Computed values

At the rVV10 level, GeCSi6 in Pm (remark: doubtful: it includes the strain energy of another functional's geometry) shows an energy of mixing from GeSi3 and CSi3 in the P2/m structure of 14.70 meV/atom.